Calculations on In3Ga5As8 (Pm) with PET-OMat-S (machine-learned potential) yield a volume of 25.9 Å³/atom.

Calculations on C7Si (P3m1) with r²SCAN yield an elastic constant C33 of 1028 GPa, an elastic constant C44 of 306.7 GPa, a Poisson's ratio (Hill average) of 0.119, a Vickers hardness (empirical estimate) of 53.72 GPa, a longitudinal speed of sound in a polycrystal of 15.52 km/s and a transverse speed of sound in a polycrystal of 10.20 km/s.

Calculations on AlBNP (P-6m2) with r2SCAN+D3(BJ)+SOC yield a volume of 14.8 Å³/atom.

With PET-MAD-S 1.6 (machine-learned potential), we obtain for ordered Hf0.2Zr0.4Ti0.4N (R-3m) a lowest optical phonon at the zone centre (negative if imaginary) of 89.47 cm⁻¹.

Calculations on ordered Cd0.5Zn0.5O (P4/nmm) with GGA-PBEsol yield a density of states within about 0.2 eV of the Fermi level of 0.179 states/eV per atom.

With PET-OMat-S (machine-learned potential), we obtain for MoWO5 (Amm2) a lowest optical phonon at the zone centre (negative if imaginary) of 79.65 cm⁻¹.

With r²SCAN, we obtain for La2O3 (P-4m2) an elastic constant C33 of 163.1 GPa, an elastic constant C44 of 22.10 GPa, a Poisson's ratio (Hill average) of 0.328, a longitudinal speed of sound in a polycrystal of 5.020 km/s, a transverse speed of sound in a polycrystal of 2.538 km/s and an elastic Debye temperature of 319.6 K. In the lab, La2O3 (P-3m1) shows a Debye temperature of 433 K.

Calculations on PbSi2C2Sn (Imm2) (at 3 GPa) with DFT-LDA yield a density of states within about 0.2 eV of the Fermi level of 0.169 states/eV per atom.

Calculations on ordered Hf0.25Zr0.75O2 (P-4m2) (-1% uniaxial strain along [001]) with GGA-PBE yield a mean transverse strain of 0.098 %.

Calculations on Ge2Sc2O5 (P-3m1) with PBE0 yield a calculated band gap of 2.14 eV.

Calculations on ordered In0.5Ga0.5N (P3m1) (+1% uniaxial strain along [0001]) with GLLB-SC yield an electron effective mass of 0.09 m_e.

With SevenNet-0 (machine-learned potential), we obtain for ordered Sn0.5Ge0.5O2 (Pnc2) a volume of 11.0 Å³/atom.

With HSE06@PBE, we obtain for an ultrathin sheet of ordered W0.5Mo0.5S2 (-2% uniaxial strain in its plane, at right angles to a shortest lattice vector) an ionization potential of 6.00 eV.

Calculations on MoOS (F-43m) (+1.8% shear strain between [001] and [110]) with PET-OMat-S (machine-learned potential) (remark: without LO-TO splitting) yield a highest zone-center phonon of 394 cm-1.

Calculations on ordered InP0.2As0.8 (R3m) with r2SCAN+D3(BJ) (remark: doubtful: the gap is so narrow that the bands may be inverted) yield an electron effective mass of 0.02 m_e.

Calculations on TiSi3O8 (C2) with r²SCAN (remark: doubtful: it includes the strain energy of another functional's geometry) yield a formation energy of -3.07 eV/atom.

Calculations on an ultrathin sheet of ordered SnS1.25Se0.75 with HSEsol yield a calculated smallest direct gap of 1.753 eV.

Calculations on Al2CuO2S2 (Imma) (+1.5% uniaxial strain along [010]) with GGA-PBE yield a density of states within about 0.4 eV of the Fermi level of 0.255 states/eV per atom.

Calculations on HfZnCu2Se4 (I-4) (+1% uniaxial strain along [001]) with GGA-PBEsol yield a volume of 22.4 Å³/atom.

Calculations on face-centered cubic Ag with revPBE yield a density of states within about 0.2 eV of the Fermi level of 0.261 states/eV per atom and a mean Fermi velocity of 14.28 10⁵ m/s.

Calculations on an ultrathin sheet of AuBr (+2% biaxial strain in its plane) with SevenNet-l3i5 (machine-learned potential) (remark: doubtful: it relaxed to a cell whose proportions differ from the given one's by over 8%) yield a lowest optical phonon at the zone centre (negative if imaginary) of 28.59 cm⁻¹.

Calculations on WMoSe2Te2 (P-6m2) (+0.5% biaxial strain in the (0001) plane) with GGA-PBE yield a calculated smallest direct gap of 0.322 eV.

With vdW-DF-cx, we obtain for GeSi3O8 (Pmmm) a hole mass (harmonic mean over directions) of 1.242 m_e.

Calculations on ordered Mg0.5Hg0.25Zn0.25O (P4/mmm) (+0.5% biaxial strain in the (100) plane) with MACE-MPA-0 (machine-learned potential) yield a volume of 11.6 Å³/atom.

With PW91, we obtain for Nb2VGeSi5 (I4mm) a formation energy of -0.34 eV/atom.

With SevenNet-0 (machine-learned potential), we obtain for Ca2SbPO6 (Fm-3m) a formation energy of -2.03 eV/atom.

Calculations on In4BP4As (Imm2) with GFN1-xTB (tight binding) yield a volume of 23.6 Å³/atom.

With GGA-PBEsol, we obtain for In4YN5 (R-3m) a volume of 12.9 Å³/atom.

With GGA-PBE, we obtain for zinc-blende InSb (F-43m) (+2.4% uniaxial strain along [111], other dimensions held) a mean distance to the nearest neighbour of 2.890 Å, a shortest distance from Sb to its first shell of neighbours of 2.890 Å and a longest distance from Sb to its first shell of neighbours of 2.917 Å.

Calculations on ReMoS3Se (Pm) (+3% biaxial strain in the (001) plane) with PBE+D3(BJ) yield a volume of 18.4 Å³/atom.

Calculations on Pt3Rb2S4 (Fmmm) (on the lattice of Rb2Ni3S4) with HSE yield a calculated smallest direct gap of 1.936 eV.

With BLYP, we obtain for V3AlO6 (R3) a magnetic moment of 0.60 μB/atom.